DFT results

Formula; Space group; Case; Functional; Lowest optical phonon at the zone centre (negative if imaginary) [cm⁻¹]
ZnPd2Cu; Fm-3m; -; MACE-MPA-0 (machine-learned potential); 137.9
In3Ni2; P-3m1, no. 164; -; PBEsol; 111.0
Pt4GeSi; P4/mmm, no. 123; -; PBEsol; 76.17
InAlY2O6; Cm, no. 8; -3% biaxial strain in the (100) plane; PBEsol; 86.48
Ta4W2Mo3; P-3m1; -; EAM (force field); 85.40
Cu8Ru; I4/mmm, no. 139; at 6 GPa; PET-MAD-S 1.6 (machine-learned potential); 141.9
GaIr7; Fm-3m, no. 225; -; r2SCAN; 78.25
Ru2TiHf; Fm-3m, no. 225; +2.4% biaxial strain in the (001) plane, other dimensions held; SevenNet-0 (machine-learned potential); 66.76